Simulation summary

alpha-Al2O3 in R-3c, Mg on Al's site next to Si on Al's site, charge -1, spin 1/2, about C1 symmetry; r2SCAN on HSE06 geometries (remark: this charge is never the stable one); total net spin on aluminum atoms: 0.03 electrons; total net spin on magnesium atoms: 0.00 electrons; total net spin on oxygen atoms: 0.44 electrons; total net spin on silicon atoms: 0.52 electrons
AlN, V_N-Ge_Al associate, q = +1, S = 1/2, approximate Cs symmetry; HSE06 hybrid DFT; total net spin on aluminum atoms: 0.45 electrons; total net spin on germanium atoms: 0.23 electrons; total net spin on nitrogen atoms: 0.33 electrons